First-principles data

G0W0+BSE predicts that Al2SeSCl2 (Pm, no. 6) (-1.2% strain applied along the [010] axis) has a binding energy of the lowest direct exciton of 0.523 eV, a reflectance at 589 nm of 11.17 % and a refractive index at 589 nm of 2.004.

DFT-PBEsol gives YNi4B (P6/mmm, no. 191) (-0.5% isotropic strain within the (0001) plane) a volume of 12 Å³ per atom.

DFT (r2SCAN) predicts that GeSb2Se2Te2 (R-3m) (at 1 GPa) has a lattice constant a of 4.130 Å, a lattice constant c of 37.48 Å, a density of 6.561 g/cm³, a mean distance to the nearest neighbour of 2.884 Å, a shortest distance from Se to its first shell of neighbours of 2.877 Å and a longest distance from Se to its first shell of neighbours of 3.153 Å.

DFT (r2SCAN) predicts that Zr4NbN5 (R-3m, no. 166) has an energy of formation of -1.8 eV per atom.

DFT-PBEsol predicts that hcp Al (P6_3/mmc, no. 194) (+3.6% [0001]/[11-20] shear strain) has a density of states within about 0.2 eV of the Fermi level of 0.420 states/eV per atom and a mean Fermi velocity of 14.50 10⁵ m/s.

DFT (r2SCAN) gives Cr2Al (I4/mcm, no. 140) a density of states within about 0.2 eV of the Fermi level of 0.937 states/eV per atom.

r²SCAN+rVV10 gives H4CrO2I2 (Pmna) (at 2.5 GPa) an onset of strong absorption (10 per μm) of 3.520 eV, a reflectance at 589 nm of 12.91 %, a refractive index at 589 nm of 2.121, an extinction coefficient at 589 nm of 0.041, a refractive index at 193 nm of 2.315 and an extinction coefficient at 193 nm of 0.819.

DFT (r2SCAN) gives Na2CoSnSe4 (I-4, no. 82) (remark: doubtful: it includes the strain energy of another functional's geometry) an energy of formation of -0.8 eV per atom.